## MgNaSb (P4/nmm)
HSE results
calculated bandgap energy: 1.59 eV